| Crystal | Symmetry | Case | Functional | Remark | Result | expt. |
|---|---|---|---|---|---|---|
| Ca6AsNSb2 | Fm-3m | - | HSE06+D3(BJ) | - | calculated band gap 1.23 eV | - |
| YAgF4 (yttrium silver fluoride) | R-3m | - | DFT-PBE | - | lattice constant a 3.970 Å; lattice constant c 20.11 Å | - |
| Cd2HgSeTe2 | P3m1 | - | HSEsol | - | calculated widest gap near the Fermi level 0.392 eV; calculated gap between filled and empty levels 0.392 eV | - |
| CoP | Pnma | - | vdW-DF2 | - | formation energy -0.28 eV per atom | formation enthalpy = -35 kcal/mol, or -0.759 eV/atom (298 K) |
| Cu2Te4BrCl | - | freestanding sheet | DFT-PBE | - | mean distance to the nearest neighbour 2.466 Å; height between the outermost atoms 2.933 Å; lattice constant b 8.218 Å; mean distance from Cl to its 2 nearest neighbours 2.321 Å; mean distance from Br to its 2 nearest neighbours 2.484 Å | - |
| fcc Ti | - | - | revPBE | - | density of states within about 0.2 eV of the Fermi level 1.726 states/eV per atom; mean Fermi velocity 3.342 10⁵ m/s | - |
| tetragonal Cu2HgI4 | - | (101)-oriented surface, 5.4 Å thick layer | DFT-PBEsol | - | ionization potential 5.30 eV | - |
| In3PAs2 | I-4m2 | (100) surface, 4.3 Å film | DFT-PBEsol | - | electron affinity 3.66 eV | - |
| Si6CGe5 | P3m1 | neutral C_i, 36-atom supercell, referenced to the pure elements | DFT-PBE | - | formation energy 3.49 eV | - |
| Ru-Rh-Al compound RuRhAl2 | P4/mmm | Mn_Ru, x_Mn = 12.5% | r2SCAN+rVV10 | - | density of states within about 0.4 eV of the Fermi level 0.277 states/eV per atom; spin polarisation near the Fermi level -2.35 %; net spin moment of the cell 3.602 μB; largest spin moment on one atom 3.325 μB | - |
| Si3H | - | freestanding sheet | DFT-PBE | - | electron affinity 3.69 eV | - |
| As2Sb2Se3Te3 | Cm | - | PBE+D3(BJ) | doubtful: the gap is so narrow that the bands may be crossed or inverted | calculated smallest direct gap 0.152 eV | - |